Computed values

one-shot HSE06 on r2SCAN+rVV10 orbitals and geometries run on anatase TiO2 (101) (bulk I41/amd, free-standing slab, 4 cation layers), (2×1) cell, 2 H2O(ads)/39 Å² on each side (remark: not checked against measurements; sensitive to the arrangement of H) finished: IE shift vs. bare film (from bulk Ev, avg. of both faces) = -1.10 eV
one-shot HSE06 on r2SCAN+rVV10 orbitals and geometries run on isolated slab with 8 metal-atom layers built from bulk P42/nmc HfO2 in the (112) orientation, reference cell for hkl: 3.6 × 3.6 × 5.2 Å, adsorbate loading per face: 3 H2O per 36 Å² (remark: not checked against measurements; it may have no barrier to the lower form; some molecules are loosely bound and turn easily; sensitive to the arrangement of H; only metastable) finished: IE shift vs. bare film (from bulk Ev, avg. of both faces) = 0.03 eV
one-shot HSE06 on r2SCAN+rVV10 orbitals and geometries run on free-standing wurtzite (P6_3mc) GaN(11-20) slab with 10 cation layers, 29 Å² surface cell, 1 NH3 added to each of the top and bottom faces (remark: not checked against measurements; sensitive to the arrangement of H) finished: IE shift vs. bare film (from bulk Ev, avg. of both faces) = -0.64 eV
one-shot HSE06 on r2SCAN+rVV10 orbitals and geometries run on isolated slab with 5 metal-atom layers built from bulk P42/nmc Hf0.5Zr0.5O2 in the (101) orientation, indexed with a = 3.6 Å, b = 3.6 Å, c = 5.2 Å, alternating Hf/Zr layers, coverage of 3 HCl per 45 Å² surface cell on each side (remark: not checked against measurements; it may have no barrier to the lower form; sensitive to the arrangement of H; only metastable) finished: IE shift vs. bare film (from bulk Ev, avg. of both faces) = 1.10 eV
one-shot HSE06 on r2SCAN+rVV10 orbitals and geometries run on freestanding ZrO2 membrane with (101) faces and 8 cation layers, derived from the polar oIII polymorph (Pca2_1), c-axis polarization, per 37 Å² cell: 1 extra OH⁻ on the positive side, 1 extra H⁺ on the negative side (remark: not checked against measurements; sensitive to the arrangement of H) finished: IE shift vs. bare film (from bulk Ev, avg. of both faces) = -0.57 eV
one-shot HSE06 on r2SCAN+rVV10 orbitals and geometries run on free-standing wurtzite (P6_3mc) ZnO(11-20) slab with 10 cation layers, 29 Å² surface cell, 1 HCl added to each of the top and bottom faces (remark: not checked against measurements; sensitive to the arrangement of H) finished: IE shift vs. bare film (from bulk Ev, avg. of both faces) = 0.91 eV
one-shot HSE06 on r2SCAN+rVV10 orbitals and geometries run on a free-standing (100) film of 8 cation layers cut from rock salt (Fm-3m) MgO, 2×2 cell, with 2 HCl taken up on each face per 35 Å² cell (remark: not checked against measurements; sensitive to the arrangement of H) finished: IE shift vs. bare film (from bulk Ev, avg. of both faces) = 3.46 eV